Simulation summary

1. Ni/Si-terminated NiSi(111) with one Ni atom 0.3 Å below the surface replaced by Rh, axes b < a < c: rev-vdW-DF2 (remark: this method missed its lab check on pure metals) substitution energy of Rh for Ni relative to solid Rh and ferromagnetic bulk Ni -0.60 eV, solute segregation energy (zero at the corresponding site 4.0 Å deep, negative where this site is more stable) -0.16 eV
2. Si-doped stepped Rh(211) (one substitutional dopant in the top plane): RPBE on rescaled rev-vdW-DF2 geometries (remark: the same calculation in rev-vdW-DF2 missed its lab check on pure metals) Si_Rh defect formation energy with chemical potentials from solid Si and solid Rh -2.12 eV, solute segregation energy (zero at the corresponding site 4.5 Å deep, negative where this site is more stable) -0.98 eV
3. Al-terminated Al₃Ta(110) slab with one O atom substituted for Al in its uppermost atomic plane, O relaxes off the site: r2SCAN+rVV10 on rescaled rev-vdW-DF2 geometries (remark: the same calculation in rev-vdW-DF2 missed its lab check on pure metals) O-for-Al substitutional energy with μ(O) = E(H₂O, gas) − E(H₂, gas) and μ(Al) = E(solid Al) per atom 0.39 eV, solute segregation energy (zero at the corresponding site 5.3 Å deep, negative where this site is more stable) -2.18 eV
4. single Ga_Al defect 2.3 Å beneath the Al-terminated (001) surface of θ-CuAl₂: BEEF-vdW on rescaled rev-vdW-DF2 geometries (remark: the same calculation in rev-vdW-DF2 missed its lab check on pure metals) ΔE_sub (Ga from GaH₃(g) − 3/2 H₂(g), Al to Al(s)) -1.15 eV, solute segregation energy (zero at the corresponding site 4.7 Å deep, negative where this site is more stable) -0.01 eV
5. amorphous TaN with one Ta atom replaced by P, mean over sites: PBEsol on r2SCAN geometries (remark: not checked against measurements; a learned potential made the glass) E_sub with μ_P and μ_Ta set to the bulk elements 2.57 eV
6. Si-terminated (112) slab of tetragonal MoSi₂ with N substituted at one Si site 2.5 Å below the surface: BEEF-vdW on rescaled rev-vdW-DF2 geometries (remark: the same calculation in rev-vdW-DF2 missed its lab check on pure metals; metastable, as a structure with a displaced host atom lies lower) ΔE_sub (N from NH₃(g) − 3/2 H₂(g), Si to Si(s)) 2.93 eV, solute segregation energy (zero at the corresponding site 4.4 Å deep, negative where this site is more stable) -1.18 eV
7. Hf in place of one Al atom 4.4 Å below the Al/Ir-terminated IrAl(110) surface: rev-vdW-DF2 (remark: this method missed its lab check on pure metals) Hf_Al defect formation energy with chemical potentials from solid Hf and solid Al 0.24 eV
8. amorphous W₂N with one W atom replaced by Al, mean over sites: r2SCAN (remark: not checked against measurements; a learned potential made the glass) E_sub with μ_Al and μ_W set to the bulk elements -0.67 eV